Task: estimate the GW (G0W0 from r2SCAN) result for Cu1 La1 O1 Te1 in P4/nmm.
Answer: calculated minimum vertical gap between the valence and conduction bands 2.62 eV, Z$_{VBM}$ 0.75, spectral weight of the quasiparticle peak at the CBM 0.79, calculated band gap with SOC 2.26 eV and calculated minimum direct band gap with spin-orbit coupling 2.45 eV
Experimentally, Cu1 La1 O1 Te1 (P4/nmm) has a band gap of 2.31 eV (P4/nmm, 298 K, bulk) and a band gap of 2.3 eV (ZrCuSiAs type).